## Cs2RbCeCl6 (Fm-3m)
r2SCAN results
E_form: -2.44 eV atom⁻¹

## rhombohedral B1 In1 S3 (R-3c, No. 167)
r2SCAN results
magnetic moment: 0.00 μB per atom

## orthorhombic Gd-Ni-Ga compound Gd2Ni2Ga (Immm, No. 71)
r2SCAN results
magnetic moment: 2.97 μB per atom

## triclinic C2 Li2 O6 Zn1 (P1, No. 1)
HSE06 results
theoretical direct band gap: 6.63 eV
density ρ: 2.81 g/cc

## BiMgO2Br (P4mm)
optB86b-vdW results
volume per atom: 19.2 Å³ per atom

## monoclinic potassium silver oxide (K3Ag2O4) (C2/m, No. 12)
r2SCAN results
E_form: -0.88 eV atom⁻¹

## CaCuO(BO3) (Pmma)
r2SCAN results
density ρ: 3.70 g/cc
formation energy ΔEcp relative to the most competing phases: 209 meV/atom
cohesive energy Ec: 5.37 eV atom⁻¹
density of states at the Fermi energy: 0.25 per eV per atom

## SrNbMo2Te3 (Pm)
r2SCAN results
density ρ: 6.92 g/cc
formation energy ΔEcp relative to the most competing phases: 30 meV/atom
cohesive energy Ec: 4.55 eV atom⁻¹
density of states at the Fermi energy: 0.12 per eV per atom